Simulation summary

When an adatom of Bi on free-standing monolayer 2H-MoS2 is calculated with HSE06 hybrid DFT (remark: lacks dispersion, which matters here; not checked against measurements), the formation energy when neutral (from solid Bi) is 2.24 eV.
We ran optB88-vdW//r²SCAN+rVV10 on the reaction RuO4 → RuO3* + O* at a full inhibitor layer of 2,2,6,6-tetramethyl-3,5-heptanedione (enol) (bound by Hthd → C11H19O2* + ½ H2; 1.9 per nm²) on clean Ru(0001) surface (1.57 nm² periodic slab model) (remark: not checked against measurements; from a constrained structure, not a true saddle; the inhibitors move aside, over an unknown barrier; the top may be a constrained point on the way into the layer) and found that its transition-state energy (relative to the separated reactants) is -0.88 eV and its shift of the transition-state energy by the inhibitor (inhibited less uninhibited surface, each at its best site) is 3.68 eV.
When P42/nmc tetragonal Hf₀.₅Zr₀.₅O₂, Mn on 3.12% of cation sites, compensating O vacancies on 1.56% of O sites (cell and ions relaxed to zero stress, single Zr₁₆Hf₁₅MnO₆₃ SQS cell) is calculated with DFT-LDA (remark: the same calculation in r2SCAN+rVV10 missed its lab check), the energy relative to the polar Pca21 phase is 25.7 meV per formula unit.
When the polar dissociation of an isolated VOF molecule to VF⁺ and O⁻ by electron impact is calculated with r²SCAN-D4//ωB97X-D3(BJ) (remark: not checked against measurements), the thermochemical threshold energy at 0 K is 12.57 eV.
When gaseous Zr(SiH3)Cl3⁺ (doublet, cation of: trichloro(silyl)zirconium) is calculated with ωB97X-D3(BJ), the Zr-Si distance is 2.914 Å, the Zr-Cl distance (center to ligand) is 2.283 Å, the Cl-Zr-Cl angle is 119 degrees, the smallest Cl-Zr-Si angle is 85 degrees and the largest Cl-Zr-Si angle is 86 degrees.
When a Ga atom (bonded to 4 O; 3.60 Å from the defect) at an O vacancy holding one H (charge +1; as H on metal; the missing O was bonded to 2 In and 1 Zn; nearest metals In at 2.0 Å, In at 2.2 Å, Zn at 2.6 Å, Ga at 3.4 Å and Ga at 3.6 Å) in glassy InGaZnO₄ is calculated with r2SCAN meta-GGA (remark: such values missed their lab check; a learned potential made the glass; includes a lasting rearrangement of the glass; the sign means little, as η is near 1), the quadrupole coupling C_Q of ⁷¹Ga is -14.9 MHz and the field-gradient asymmetry η is 0.97.
We ran r2SCAN meta-GGA on interstitial N at the metastable form of the coincidence interface of IrAl(110) with O-terminated α-quartz SiO2(0001) (one solute atom per 1.27 nm², with SiO₂ strained 1.4% and -0.6% to fit a 10:6 surface-cell match at 0° rotation) (remark: not checked against measurements; an idealized interface, with no sites tried inside the SiO2; the partner has distorted; the clean interface may be only metastable; the host has moments that may be an artifact; the conductor would break within itself first; the fracture surfaces are metastable; the bare oxygen-rich face may have a lower form) and found that its free-surface segregation energy from an interstitial site in bulk IrAl (negative if bound) (solute on the IrAl fracture surface) is -4.28 eV.
We ran r²SCAN+rVV10//rev-vdW-DF2 on the elementary step MoO(acac)* → O* + Mo(acac)* over Mo(321) (acac: acetylacetonate) (remark: the same calculation in rev-vdW-DF2 missed its lab check; the barrier may be far too high, as the path may not begin at the reactant's lowest pose) and found that its activation barrier from the adsorbed reactant is 1.24 eV.
When a shorted capacitor of tetragonal (P4mm) BaTiO3 (001) between Co-ended CoAl(001) electrodes (17 cation planes thick, ending in TiO2, CsCl-type CoAl strained to fit the film, abrupt single-domain model, planes counted from the interface that the polarization points away from) is calculated with r²SCAN+rVV10 (remark: not checked against measurements), the mean cation Bader charge in cation plane 13 is 2.30 e, the mean cation Bader charge in cation plane 14 is 1.56 e, the mean cation Bader charge in cation plane 15 is 2.30 e, the mean cation Bader charge in cation plane 16 is 1.57 e and the mean cation Bader charge in cation plane 17 is 2.04 e.
We ran one-shot HSE06 on r²SCAN+rVV10 orbitals and geometries on a vacuum-separated HfO₂ (112) slab containing 8 cation planes and constructed from the tetragonal structure (space group P42/nmc) (top and bottom surfaces each with 1 NH₃ added per 36 Å², Miller indices of the 3.6 × 3.6 × 5.2 Å cell) (remark: not checked against measurements) and found that its energy of the crystal that it was cut from relative to the bulk monoclinic (P21/c) phase is 155.5 meV per cation.
When an Al atom (bonded to 2 Cl and C, and to 3 Rh of the surface) of intact adsorbed AlMeCl2 on clean Rh(111) surface (areal coverage of 1.01 per square nanometer) is calculated with r²SCAN ΔSCF on r²SCAN+rVV10 geometries (remark: its lab check passed, but had no case like this; its calibration, in a metal, may not carry over), the core-level Al 2p3/2 binding energy (from the Fermi level, calibrated to one measured line) is 73.44 eV.
We ran r²SCAN ΔSCF on r²SCAN+rVV10 geometries on a Cl atom (bonded to Al and 2 Ru of the surface) of reacted HfCl4 (split into Cl3Hf (on Al and Ru) and Cl (on Al and Ru)) on pristine RuAl (110) facet (areal coverage of 1.00 per square nanometer) (remark: its lab check passed, but had no case like this; other products may be lower) and found that its core-level Cl 2p3/2 binding energy (from the Fermi level, calibrated to one measured line) is 198.84 eV.